r²SCAN run on Hf2MoAl3 in R-3m finished: elastic stiffness constant C11 = 268 GPa, elastic stiffness constant C12 = 79.4 GPa, elastic stiffness constant C13 = 88.2 GPa, elastic stiffness constant C33 = 280 GPa, elastic stiffness constant C44 = 113 GPa, elastic stiffness constant C14 = 14.7 GPa
r²SCAN run on VW2MnB4 in Pmm2 finished: shear modulus μ = 215 GPa, E-modulus = 521 GPa, lateral contraction ratio ν = 0.21, ρ = 11.2 g/cm^3, bulk modulus = 301 GPa, universal anisotropic index = 0.08
GW (G₀W₀@r2SCAN) run on Mg3NiO4 in Cmmm finished: calculated band gap = 5.68 eV
r2SCAN+rVV10 run on C18H10Cl6N4 in C2/c finished: heat of formation = -0.04 eV per atom
r2SCAN+U run on Sr3Fe2IrO9 in C2/m finished: net spin moment = 0.00 μB/atom
r²SCAN run on Ga2Al3O8 in C2/m finished: elastic stiffness constant C44 = 108 GPa, elastic stiffness constant C55 = 80.0 GPa, elastic stiffness constant C66 = 83.2 GPa, elastic stiffness constant C15 = 26.0 GPa, elastic stiffness constant C25 = -25.4 GPa, elastic stiffness constant C35 = -37.0 GPa
r²SCAN run on Y2RhSb in Amm2 finished: average imaginary part of the interband relative permittivity (800–2500 nm) = 30
r²SCAN run on Y3Ni2PdIn3 in P-62m finished: magnitude of the In quadrupole coupling constant = 132 MHz, highest-frequency In NQR line = 21.7 MHz
r²SCAN run on SrZn2 in Imma finished: heat of formation = -0.25 eV per atom
r2SCAN+U run on Ba2CrNpO6 in Fm-3m finished: net spin moment = 0.10 μB/atom
HSE run on Na2Ni(AsO4)(CO3) in P21/m finished: calculated band gap = 1.37 eV
r²SCAN run on Pr3WO6(BO3) in P63 finished: 2p-projected electron count per O site in the occupied bands = 4.9, VBM-referenced center of mass of the occupied O 2p partial DOS = -1.97 eV